Simulation summary

1. amorphous HfO2 surface at a coverage of 6.7 F atoms per nm², Si atom (in Cl5Si2; bonded to 2 Cl and Si, and to F of the surface) of reacted Si2Cl6 (split into Cl5FSi2 (with F from the slab, on Hf) and Cl (on Hf)), adsorbed at a surface density of 0.84 × 10¹⁴ per cm²: r²SCAN+rVV10 (remark: one small patch, and a learned potential made the glass; the surface is metastable, as it has a lower form; other products may be lower) length of the shortest silicon–chlorine bond 2.00 angstrom, largest bond length d(Si–Cl) 2.07 angstrom, Si–Si bond length 2.34 angstrom, distance from adsorbate Si to the bonded surface F atom 1.60 angstrom, vertical offset Δz from the highest non-H atom of the pre-adsorption surface -0.4 angstrom